Simulation summary

A 2D sheet of GaTe was studied in DFT (r2SCAN), where its avg. NN distance r_NN equals 2.554 Å, its vertical height h between the lowest and highest atoms equals 4.952 Å, its unit cell dimension a equals 4.085 Å and its average distance from the Te site to its 3 nearest neighbors equals 2.673 Å.
Within DFT-PBEsol, cubic Tl [#225] (+4.5% shear strain between [001] and [110]) is found to have an avg. NN distance r_NN of 3.355 Å, a minimum first-shell distance around Tl of 3.355 Å and a longest Tl bond length in the first coordination shell of 3.464 Å.
Within DFT-PBEsol, tetragonal PtTi [#123] (on the lattice of PtFe) is found to have an avg. NN distance r_NN of 2.625 Å and an average distance from the Ti site to its 10 nearest neighbors of 2.640 Å.
cubic CuNi4FeS8 [#216] (on the lattice of CuCr4FeS8) was studied in DFT-PBEsol, where its avg. NN distance r_NN equals 2.284 Å and its average distance from the Ni site to its 6 nearest neighbors equals 2.324 Å.
Within DFT (r2SCAN), Tl2SrPbI6 [C2/m] (-4.5% biaxial strain in the (001) plane, other dimensions held) is found to have an avg. NN distance r_NN of 3.231 Å, a minimum first-shell distance around I of 3.168 Å and a longest I bond length in the first coordination shell of 3.522 Å.
Within DFT-PBEsol, a 2D sheet of MoTiSe3Te (on the lattice of ZrTiSe3Te) is found to have an avg. NN distance r_NN of 2.580 Å, a vertical height h between the lowest and highest atoms of 3.279 Å and an average distance from the Mo site to its 6 nearest neighbors of 2.638 Å.
Within DFT-PBE, trigonal Hg4SeTe3 [#156] (on the lattice of Cd4SeTe3) is found to have an avg. NN distance r_NN of 2.799 Å and an average distance from the Hg site to its 4 nearest neighbors of 2.824 Å.
W2Mo2Se7Te [P3m1] (-4.5% biaxial strain in the (0001) plane, other dimensions held) was studied in PBE+D3(BJ), where its avg. NN distance r_NN equals 2.522 Å, its minimum first-shell distance around Mo equals 2.494 Å and its longest Mo bond length in the first coordination shell equals 2.684 Å.